Within PBE0-D3(BJ)//ωB97X-D3(BJ), gas-phase protolytic ligand exchange between MoCl4 and (CH3)2NNH2 forming Mo(CH3N(CH3)NH)Cl3 and HCl (remark: the same calculation in ωB97M-V missed its lab check on transition metals' reaction enthalpies) is found to have a reaction enthalpy ΔHr (298 K) of -22.2 kJ mol⁻¹.
Within PBEsol + Boltzmann transport with a constant mean free path, pyrite-type AuSb2 (cell and coordinates from the r²SCAN meta-GGA) (remark: the same calculation in r2SCAN missed its lab check) is found to have a Hall carrier density at 295 K from the absolute value of the average Hall coefficient of 5.86 ×10²² cm⁻³ and a μH/λ at 295 K (mean free path λ in nm) of 0.649 cm²/Vs.
Within HSE06 hybrid DFT, a defect pair of a C dopant on an As site and H at an interstitial site in c-BAs (minimum-energy configuration at every charge state) (remark: not checked against measurements) is found to have a (0/−1) thermodynamic transition level above the valence band edge of 1.19 eV, a ∂(ε(0/-1) − E_VBM)/∂P of 9 meV/GPa and a pressure dependence of the (0/-1) level depth below EC, d(EC − ET)/dP of -15 meV/GPa.
Within rev-vdW-DF2, the CH3C(CH2)NCCHN adsorbate on the Al/Co-terminated CoAl(110) facet is found to have a shortest interfacial C–Co bond, adsorbate C to surface Co of 2.05 Å, a shortest interfacial C–Al bond, adsorbate C to surface Al of 1.99 Å, a shortest interfacial H–Co bond, adsorbate H to surface Co of 1.71 Å, a shortest interfacial N–Al bond, adsorbate N to surface Al of 1.87 Å, a shortest interfacial N–Co bond, adsorbate N to surface Co of 1.93 Å and a C-H bond length of the adsorbed species of 1.18 Å.
gaseous Si(nPr)(OMe) (name: methoxo(propyl)silicon) was studied in ωB97X-D3(BJ), where its Si partial atomic charge (Hirshfeld) equals 0.22 e, its Hirshfeld charge on the propyl ligand equals -0.10 e and its Hirshfeld partial charge on the methoxido ligand equals -0.13 e.
Within PBE0-D3(BJ) on r2SCAN+rVV10 geometries, the reaction C=C + HF → C(F)-CH of one molecule with one C=C bond in hydrogenated amorphous carbon (a-C:H, 36 at.% H, C96H54 cell) (at one 1.32 Å bond picked as typical, with the attacked C bonded to 3 C, and the double bond's other C to 3 C at angles of 116° and 126° to the bond) (remark: not checked against measurements; the glass is a bond-switching model) is found to have an insertion energy of the intact molecule from the gas phase to a site beside the bond in the empty glass of -0.46 eV.
Within DFT-LDA, wurtzite-type AlN with magnesium substituted on 6.25% and molybdenum on 2.08% of the cation sites (stress-free, Al44Mg3MoN48 SQS supercell, one configuration, monodomain) (remark: the same calculation in r2SCAN+rVV10 missed its lab check) is found to have a piezoelectric strain coefficient d33 of 7.9 pm/V, a piezoelectric strain coefficient d31 of -3.1 pm/V, a piezoelectric strain coefficient d15 of -3.1 pm/V and a d33,f with in-plane substrate clamping, along c of 5.74 pm/V.
Within transition-state theory on PBE0-D3(BJ), the gas-phase reaction SiH3(nPr) → SiH4 + propene (remark: not checked against measurements) is found to have a log10 of the high-pressure-limit rate constant in s⁻¹ at 200 °C of -20.7, a log10 of the high-pressure-limit rate constant in s⁻¹ at 300 °C of -14.8 and a log10 of the high-pressure-limit rate constant in s⁻¹ at 400 °C of -10.6.
the vapor-phase conversion of MoO2Br2 and CH3 into MoO2Br and CH3Br by an abstraction mechanism was studied in transition-state theory with Eckart tunneling on PBE0-D3(BJ)//ωB97X-D3(BJ) (remark: not checked against measurements), where its decadic logarithm of the reaction rate constant in cm³ per molecule per second at 100 °C in the high-pressure limit equals -17.2, its decadic logarithm of the reaction rate constant in cm³ per molecule per second at 200 °C in the high-pressure limit equals -16.2, its decadic logarithm of the reaction rate constant in cm³ per molecule per second at 300 °C in the high-pressure limit equals -15.6 and its decadic logarithm of the reaction rate constant in cm³ per molecule per second at 400 °C in the high-pressure limit equals -15.2.
the gas-phase dissociative ionization e⁻ + GaH2(SMe) → GaH2 + SMe⁺ + 2 e⁻ was studied in B2GP-PLYP-D3(BJ)//ωB97X-D3(BJ) (remark: not checked against measurements), where its thermodynamic threshold energy at 0 K equals 12.69 eV.
Within HSE06 hybrid DFT, TlCu2S2 in I4/mmm (r2SCAN structure) is found to have a ρ₀λ product along a (constant mean free path approximation) of 16.6 ×10⁻¹⁶ Ω m², a product of bulk resistivity and electron mean free path for current along c, with constant mean free path of 61.5 ×10⁻¹⁶ Ω m² and a resistivity-mean free path product ρλ in the constant-λ approximation (from the orientationally averaged conductivity) of 21.9 ×10⁻¹⁶ Ω m².
The reaction In (adatom) + Si (top layer) → In (top layer) + Si (adatom) (incorporation of an adatom) on clean Si(001)-(2×1) under −3.0% biaxial strain (2.22 nm² supercell) was studied in HSE06-D3(BJ)//r2SCAN+rVV10 (remark: not checked against measurements; includes a rearrangement of the surface), where its E_incorp (negative if energetically favourable) equals 0.97 eV.
CH2CH(ads) → C2H2(ads) + H(ads) on TiN(100) with mixed N/Ti termination was studied in harmonic transition-state theory on optB88-vdW//rev-vdW-DF2 (remark: the same calculation in rev-vdW-DF2 missed its lab check on barriers), where its log10(k1/s⁻¹), forward step, T = 200 °C equals -5.0, its log10(k1/s⁻¹), forward step, T = 300 °C equals -2.1, its log10(k1/s⁻¹), forward step, T = 400 °C equals -0.1 and its log10 of the reverse reaction rate per site in s⁻¹ at unit coverages and 300 °C equals 10.5.
A Cl atom (bonded to Al; accepting 2 H bonds from N) of intact adsorbed AlMe2Cl on amorphous Si3N4 surface with 4.3 NH2 and 4.3 NH groups per nm² (θ = 0.86 nm⁻²) was studied in PBEsol ΔSCF on r2SCAN+rVV10 geometries (remark: its lab check passed, but had no case like this; one small patch, and a learned potential made the glass; the surface is metastable, as it has a lower form), where its BE(Cl 2p3/2) relative to E_vac of the surface prior to adsorption (single-line experimental calibration) equals 202.76 eV.
The reaction LaH* + 2 F* → La vacancy + LaHF2(g) at a top La atom (originally bonded to 9 F) on (0001) LaF3 (1.33 nm² supercell) was studied in rev-vdW-DF2//r2SCAN+rVV10 (remark: not checked against measurements), where its E_des of the etch product equals 5.65 eV.
Within B2GP-PLYP-D3(BJ)//ωB97X-D3(BJ), gaseous PHF2 (name: difluorophosphine) (remark: not checked against measurements; the ion is at best metastable) is found to have an adiabatic electron affinity (EA_a) of 0.02 eV and a negative-ion vertical detachment energy of 2.61 eV.
Within GGA-PBEsol, O-deficient, Mn-doped monoclinic ZrO2 (P21/c), 9.38% of cation sites holding Mn and 4.69% of O sites empty for charge neutrality (σ = 0, single SQS configuration, Zr29Mn3O61) (remark: not checked against measurements) is found to have a shortest edge length of the pseudo-cubic unit cell of 5.147 Å, an intermediate axis length of the pseudocubic unit cell of 5.176 Å and a longest cell edge in the pseudocubic setting of 5.303 Å.
An O atom (neighbours Ga at 1.83 Å (which has 4 O), In at 2.09 Å (4 O), Ga at 2.11 Å (5 O); 2.02 Å from the defect) at an O vacancy (charge +1; the missing O was bonded to 1 In and 2 Ga; nearest metals In at 1.9 Å, Ga at 1.9 Å, Ga at 2.3 Å, Ga at 3.1 Å and Ga at 3.7 Å) in amorphous indium gallium oxide with an atomic In:Ga ratio of 1:2 was studied in LAK on r2SCAN geometries (remark: not checked against measurements; a learned potential made the glass; this form is never the stable one in HSE06), where its isotropic component of the ¹⁷O hyperfine tensor equals -62.5 MHz, its ¹⁷O hyperfine principal value (smallest in magnitude) equals -50.8 MHz, its ¹⁷O hyperfine principal value (intermediate in magnitude) equals -51.6 MHz and its ¹⁷O hyperfine principal value (largest in magnitude) equals -85.1 MHz.
the isolated neutral Te–Hg diatomic system (lowest electronic state found, positive when Hg carries the partial positive charge) was studied in scalar-relativistic r2SCAN, where its dipole moment at a separation of 0.4 Å equals -3.14 D, its dipole moment at a separation of 0.45 Å equals -3.57 D, its dipole moment at a separation of 0.5 Å equals -0.53 D, its dipole moment at a separation of 0.6 Å equals -1.47 D, its dipole moment at a separation of 0.7 Å equals -1.41 D and its dipole moment at a separation of 0.8 Å equals 0.67 D.
near-interface regular Zn–O bond, a-SiO2 on a-InGaZnO4 (0.6 Å into the amorphous SiO2 from interface 1, total charge 0, reaction: among the atoms of Zn-O + NH3, a step that breaks In-O, In-O, Zn-O, Zn-O, Zn-O, Si-N and N-H and forms In-O, Zn-N, Zn-O, Zn-N and O-H) was studied in r2SCAN meta-GGA (remark: one path at one site in one model; a more direct path may be much lower; may include a change elsewhere in the stack; not checked against measurements), where its forward barrier height equals 4.10 eV and its reverse barrier equals 1.75 eV.
Within r2SCAN meta-GGA, In,Ta-codoped polar orthorhombic HfO2 (Pca2₁) with 3.12% In and 3.12% Ta on the cation sites (stress-free, single Hf30InTaO64 special quasirandom structure, collective polarization reversal through the nonpolar tetragonal intermediate) (remark: not checked against measurements) is found to have a barrier height for polarization switching of 87.1 meV per formula unit, an energy difference between the reversed and initial states at fixed dopant positions of -0.7 meV per formula unit and a c-axis spontaneous polarization, half the polarization change on switching of 51.8 μC/cm².
the 4H polytype of SiC (P6₃mc) in which phosphorus occupies 0.781% of the carbon sites (3.8×10²⁰ dopants per cm³) (periodic array of neutral dopants, site beside 4 Si (quasi-cubic), at the undoped r2SCAN lattice, a competing form, moved to the site beside 4 Si (hexagonal), site symmetry 3m) was studied in r2SCAN meta-GGA (remark: not checked against measurements), where its energy with respect to the energetically favoured geometry of site symmetry 3m equals 0.00 eV, its mean nearest-neighbour distance of phosphorus equals 2.145 Å, its shortest bond length around P equals 2.141 Å, its longest P nearest-neighbor bond length equals 2.156 Å and its P offset from the regular lattice position equals 0.00 Å.
the gas-phase ion-pair formation e⁻ + AuF → Au⁺ + F⁻ + e⁻ was studied in r2SCAN-D4//ωB97X-D3(BJ) (remark: not checked against measurements), where its thermodynamic threshold energy at 0 K equals 9.47 eV.
Within HISS, interstitial H in amorphous In-Ga-Zn-O with an In:Ga:Zn atomic ratio of 2:1:3 (EF at CBM, ½H2 as reference state, 162-atom structure no. 4) (remark: a learned potential made the glass; not checked against measurements) is found to have an E_f at the most stable site (q = +1) of -1.15 eV and a most-stable-site formation energy (charge -1, only hydridic H counted at -1) of 0.49 eV.
Within rev-vdW-DF2, CH2CHCCH adsorbed on Ru(10-15) is found to have a ZPE change on adsorption of 0 eV, a q_ads (Bader) of -0.76 e, a ΔΦ_ads at an area of 1.35 nm² per adsorbate of -0.30 eV and an upper end of the adsorbate's harmonic vibrational spectrum of 3011 cm-1.
H2 adsorbed on amorphous Ta2O5 with 4.7 OH/nm², functionalized by O-H* + MoF6 → O-MoF5* + HF (1.27 nm² surface unit cell, gas-phase pressure of 10 Pa) was studied in transition-state theory on HSE06-D3(BJ)//r2SCAN+rVV10 (remark: not checked against measurements; one patch of a glass that a learned potential made; the precursor's own reaction is doubtful; the slab has a lower form), where its log10 of the equilibrium fractional coverage by the intact molecule at 250 °C, ignoring reactions equals -7.5.
Within RPBE//rev-vdW-DF2, the elementary step AlCl2* + * → AlCl* + Cl* on Mo(321) (remark: this method puts whole depositions too far uphill) is found to have a ΔEr (each adsorbed species calculated separately) of -0.88 eV.
Interstitial N in β-Ga2O3 in C2/m (net spin 1 μB at charge 0 and 0 μB at charge -1, in a metastable form at charge -1) was studied in r2SCAN meta-GGA (remark: a lower electronic state was found; the host also self-traps holes; such energies were too low in their lab check), where its vertical emission energy for recombination of a valence band hole with the defect in charge state -1 equals 1.63 eV.
Within ωB97M-V//ωB97X-D3(BJ), the gas-phase dissociative ionization e⁻ + Al(nBu)Cl2 → Al(nBu)Cl + Cl⁺ + 2 e⁻ (remark: not checked against measurements) is found to have a thermodynamic threshold energy at 0 K of 18.21 eV.
Within HSE06 on r2SCAN geometries, an O atom (bonded to 3 Ga; 3.85 Å from the defect) at interstitial H (charge +1; as a hydroxyl; nearest metals Ga at 2.5 Å, In at 2.6 Å, Zn at 2.7 Å, Ga at 2.9 Å and Ga at 3.3 Å) in amorphous In-Ga-Zn oxide (In:Ga:Zn = 1:3:2) (remark: such values missed their lab check; a learned potential made the glass) is found to have an oxygen-17 quadrupolar coupling C_Q of 5.97 MHz.
Within r2SCAN-D4//ωB97X-D3(BJ), the gas-phase ligand-exchange reaction MoCl5 + Si2H6 → MoHCl4 + SiH3SiH2Cl (remark: not checked against measurements) is found to have a 298 K activation enthalpy for the doublet channel measured from the separated-reactant asymptote of 52.5 kJ mol⁻¹.
Within r2SCAN with HSE06 band edges, a Se dopant on an O site in monoclinic ZrO2 (4e site, 3 Zr + 1 O neighbors, mean distance 2.21 Å) (remark: a further charge may be stable) is found to have a most positive stable charge state of 6 e.